With r²SCAN+rVV10, we obtain for a free-standing 6-cation-layer film of BCT-ZnO (P42/mnm) with (100) faces (5.5 × 5.5 × 3.3 Å cell setting, 2×1 lateral supercell, uptake of 2 H$_{2}$O per 36 Å² of each surface) (remark: not checked against measurements; sensitive to the arrangement of H) an absolute electrostatic potential energy difference between the vacuum regions on either side of the slab of 0.00 eV and a shift in bulk-based ionization potential from the bare-slab value (averaged over both surfaces) of -0.43 eV.
Calculations on a freestanding Hf$_{0.5}$Zr$_{0.5}$O$_{2}$ membrane with (112) faces and 8 cation layers, derived from the tetragonal P42/nmc polymorph (indices in the a, b, c = 3.6, 3.6, 5.2 Å setting, Hf/Zr alternating plane by plane, after adsorption of 2 H$_{2}$O per side per 37 Å² cell) with LDA on r²SCAN+rVV10 geometries (remark: not checked against measurements; it may have no barrier to the lower form; sensitive to the arrangement of H; only metastable) yield an absolute electrostatic potential energy difference between the vacuum regions on either side of the slab of 0.37 eV.
Calculations on a freestanding HfO$_{2}$ membrane with (112) faces and 8 cation layers, derived from the tetragonal P42/nmc polymorph (indexed in a 3.6 × 3.6 × 5.2 Å basis, double-sided NH$_{3}$ adsorption, 1 per side per 36 Å² cell) with PBEsol on r²SCAN+rVV10 geometries (remark: not checked against measurements; it may have no barrier to the lower form; sensitive to the arrangement of H; only metastable) yield an absolute electrostatic potential energy difference between the vacuum regions on either side of the slab of 0.09 eV.
With PBEsol on r²SCAN+rVV10 geometries, we obtain for an unsupported (001) nanosheet comprising 6 cationic layers of antipolar Pbca-ZrO$_{2}$ (indexing cell 10.1 Å × 5.3 Å × 5.1 Å, O-to-NH substitution density of 2 per 53 Å² per side) (remark: not checked against measurements; sensitive to the arrangement of H) an absolute electrostatic potential energy difference between the vacuum regions on either side of the slab of 0.00 eV.
Calculations on a free-standing rutile (P42/mnm) SnO$_{2}$(100) slab with 6 cation layers (2 adsorbed NH$_{3}$ per face in a 2×1 cell (30 Å²)) with r²SCAN on r²SCAN+rVV10 geometries (remark: not checked against measurements; sensitive to the arrangement of H) yield an absolute electrostatic potential energy difference between the vacuum regions on either side of the slab of 0.02 eV.
Calculations on a freestanding (110)-oriented film of TiO$_{2}$ in the α-PbO$_{2}$ structure (Pbcn, 4 cation layers thick) (indexed in a 4.5 × 5.5 × 4.9 Å basis, double-sided H$_{2}$O adsorption, 3 per side per 35 Å² cell) with r²SCAN on r²SCAN+rVV10 geometries (remark: not checked against measurements; some molecules are loosely bound and turn easily; sensitive to the arrangement of H) yield an absolute electrostatic potential energy difference between the vacuum regions on either side of the slab of 0.40 eV.